Computed values

[r²SCAN] non-crystalline In–Ga–Zn oxide with [In]:[Ga]:[Zn] = 10:1:1, In atom (bonded to 4 O; 3.30 Å from the defect) at interstitial H (charge -1; as H on metal; nearest metals In at 1.9 Å, In at 2.1 Å, Ga at 2.3 Å, Ga at 2.6 Å and In at 2.8 Å) (remark: such values missed their lab check, which had only other elements; a learned potential made the glass; usually not the lowest form at this charge): QCC C_Q for In-115 = -255 MHz, EFG asymmetry parameter η = 0.40
[RPBE on PBEsol geometries] Mo in Im-3m, Rh on Mo's site at the ⟨100⟩ edge dislocation, Burgers vector ⟨100⟩, line along ⟨011⟩, glide plane (011), one defect per 8.9 Å of line (remark: the same calculation in r2SCAN missed its lab check in other metals): binding energy to the dislocation (positive = attractive) = 1.33 eV
[r2SCAN+rVV10] amorphous SiOCN with 11% H (modelled as Si40O40N18C10H14), reaction Si-N + CH3OH → Si-OCH3 + H-N of one molecule with one Si-N bond, at one 1.72 Å bond picked for a low transition state, with the attacked Si bonded to 1 O and 3 N, and the leaving N to 1 H and 2 Si at angles of 116° and 116° to the bond (remark: barely checked against measurements; the glass is a bond-switching model; probably about 0.2 eV too low, to judge by coupled cluster on molecules; the attacked bond doesn't fully break): relative TS energy ΔETS (w.r.t. the gas-phase reactant and guest-free glass) = 0.07 eV, transition-state energy above the molecule's lowest state beside the bond = 1.05 eV
[RPBE on r2SCAN geometries] tetragonal Ru-Al compound Ru2Al3 in I4/mmm, no. 139, indium substituting for ruthenium, element-rich limits at μi = μi(pure element) or where a vacancy formation energy reaches zero, other compounds neglected (remark: not checked against measurements): solution energy of In under Ru-rich conditions, relative to bulk In = 2.58 eV, solution energy of In under Al-rich conditions, relative to bulk In = 0.89 eV